{"compound": "interstitial hydrogen close to the interface between Al2O3 and GaN(0001)", "system": "2.0 Å into the amorphous Al2O3 from interface 2, the N face, (000-1), of GaN against Al2O3, bonded to 1 O at charge +1, bonded to 2 Al at charge -1", "method": "TASK", "remark": "one site in one model; its depth differs with its charge; the same calculation in HSE06 missed its lab check", "ε(+1/-1) − E_VBM, GaN [eV]": 2.01}
{"compound": "Ga dangling bond back-bonded to three N atoms near the interface of SiO2 on the polar faces of GaN", "system": "0.6 Å into the GaN from interface 1, the Ga face, (0001), of GaN against SiO2", "method": "TASK", "remark": "one site in one model; the same calculation in HSE06 failed its lab check on Si and SiC", "ε(+1/0) − E_VBM, GaN [eV]": 2.37}